Computed values

Compound & Space group & Case & Functional & Remark & γ_surf [J/m2] \\
\hline
ScAu2In & Fm-3m & (110) surface, 9.5 Å film & DFT (PBEsol) & - & 1.13 \\
AlBN2 & P3m1 & (11-20) surface plane, 5.7-Å-thick slab & SevenNet-0 (machine-learned potential) & - & 0.53 \\
TiGeSi & F222 & (110) surface plane, 4.2-Å-thick slab & DFT (PBEsol) & - & 1.94 \\
Ge2BiSbTe5 & Cm & (010) surface, 12.1 Å film & WC & doubtful: it includes the strain energy of another functional's geometry & 0.26 \\
FeAs4 & C2/c & (001) surface plane, 8.9-Å-thick slab & LDA+U & doubtful: it includes the strain energy of another functional's geometry & 1.07 \\
orthorhombic perovskite LaScO3 & - & (100) surface plane, 11.5-Å-thick slab & DFT (PBE) & doubtful: it includes the strain energy of another functional's geometry & 1.10 \\
zincblende CdSe & - & (110) surface plane, 6.6-Å-thick slab & WC & doubtful: it includes the strain energy of another functional's geometry & 0.42 \\
wurtzite MgTe & - & (10-10) surface plane, 12.0-Å-thick slab & PBE+D3(BJ) & doubtful: it includes the strain energy of another functional's geometry & 0.43 \\
wurtzite AlAs & - & (11-20) surface plane, 4.0-Å-thick slab & DFT (PBEsol) & - & 0.66 \\
CuZnAl4 & I422 & (100) surface plane, 6.1-Å-thick slab & PET-OMAD-S (machine-learned potential) & - & 1.11 \\
ZrVSi2 & Pmn21 & (100) surface, 7.3 Å film & DFT (PBE) & doubtful: it includes the strain energy of another functional's geometry & 1.77 \\
wurtzite MgSe & P63mc & (11-20) surface, 6.3 Å film & r2SCAN meta-GGA & - & 0.53 \\